freestanding (011)-oriented Hf0.5Zr0.5O2 thin film 8 cation layers thick, cut from the ferroelectric orthorhombic Pca2_1 phase, polar axis c, Hf and Zr in alternate planes, at -1.5% biaxial strain, with 1 × (OH⁻ added on the positive face and H⁺ added on the negative face) per 36 Å² cell by r²SCAN on r²SCAN+rVV10 geometries (remark: not checked against measurements; sensitive to the arrangement of H) → vacuum level at the polarization's positive face minus that at its negative face 0.93 eV
a free-standing (001) film of 6 cation layers cut from polar orthorhombic (Pca21) ZrO2, polar axis c, with 1 HF taken up on each face per 27 Å² cell, faces named by its polarization as cut by LDA on r²SCAN+rVV10 geometries (remark: not checked against measurements; the film left that phase as it relaxed, and what it became depends on the search; sensitive to the arrangement of H) → vacuum level at the polarization's positive face minus that at its negative face -0.19 eV